Simulation summary

DFT-r2SCAN gives triclinic Ag2IrSn8 [P-1, #2] an Ir 5d PDOS per atom integrated over occupied states of 8.2, a band center ε_5d − EF of occupied Ir states of -2.90 eV, an Ag 4d PDOS per atom integrated over occupied states of 9.8, a band center ε_4d − EF of occupied Ag states of -5.22 eV, a Sn 5s PDOS per atom integrated over occupied states of 1.5 and a band center ε_5s − EF of occupied Sn states of -7.26 eV.